First-principles data

Task: estimate the HSE06+D3 result for a neutral S-site vacancy in 2H-tin disulfide.
Answer: total magnetic moment difference (cell with one vacancy minus perfect cell) 0.00 Bohr magnetons

Q: What does r2SCAN give for a neutral O-site vacancy in Tl₇Ru₈O₂₈ in R3̄m?
A: The total magnetic moment difference (cell with one vacancy minus perfect cell) is 0.08 Bohr magnetons.

Task: estimate the r2SCAN result for a neutral Ir-site vacancy in Ir₂Si in Pnma.
Answer: total magnetic moment difference (cell with one vacancy minus perfect cell) 0.00 Bohr magnetons

Q: What does r2SCAN give for a neutral N-site vacancy in Ti₂₅Mo₅N₂₉ in P4?
A: The total magnetic moment difference (cell with one vacancy minus perfect cell) is 0.00 Bohr magnetons.

Q: What does r2SCAN give for a neutral Nb-site vacancy in MgNb₂O₄ in Cc?
A: The total magnetic moment difference (cell with one vacancy minus perfect cell) is 1 Bohr magnetons.

Q: What does r2SCAN give for a neutral Mg vacancy in MgIn2SiAs4 in I-42m?
A: The total magnetic moment difference (cell with one vacancy minus perfect cell) is 1.56 Bohr magnetons.

Task: estimate the r2SCAN result for a neutral Ca vacancy in CaRh3Ga2 in P6/mmm.
Answer: total magnetic moment difference (cell with one vacancy minus perfect cell) 0.00 Bohr magnetons

Q: What does r2SCAN+U give for a neutral Co-site vacancy in rutile cobalt(II) fluoride?
A: The total magnetic moment difference (cell with one vacancy minus perfect cell) is 1 Bohr magnetons.

Task: estimate the r2SCAN+U result for a neutral O-site vacancy in Ca₂W₃O₈ in Cm.
Answer: total magnetic moment difference (cell with one vacancy minus perfect cell) 0.00 Bohr magnetons

Q: What does r2SCAN give for a neutral Ca-site vacancy in Ca₂MgRh₂ in Immm?
A: The total magnetic moment difference (cell with one vacancy minus perfect cell) is 0.00 Bohr magnetons.

Q: What does r2SCAN+U give for a neutral O vacancy in Ba2CoSbO6 in Amm2?
A: The total magnetic moment difference (cell with one vacancy minus perfect cell) is 2 Bohr magnetons.

Task: estimate the r2SCAN result for a neutral Cu-site vacancy in Rb₃Y₄Cu₆O₄I₁₃ in Pmma.
Answer: total magnetic moment difference (cell with one vacancy minus perfect cell) 0.97 Bohr magnetons

Q: What does r2SCAN+rVV10 give for a neutral Pr-site vacancy in Pr₈O₇Br₈ in P4̄m2 (remark: 4f moments left out)?
A: The total magnetic moment difference (cell with one vacancy minus perfect cell) is 1 Bohr magnetons.

Q: What does r2SCAN give for a neutral Zn vacancy in Hg2CdZnS4 in I-42m?
A: The total magnetic moment difference (cell with one vacancy minus perfect cell) is 0.00 Bohr magnetons.

Q: What does r2SCAN give for a neutral Si-site vacancy in SiAsH in P3m1?
A: The total magnetic moment difference (cell with one vacancy minus perfect cell) is 0.00 Bohr magnetons.

Task: estimate the r2SCAN result for a neutral Fe vacancy in Mn2FeRh3 in P-3m1.
Answer: total magnetic moment difference (cell with one vacancy minus perfect cell) -6.07 Bohr magnetons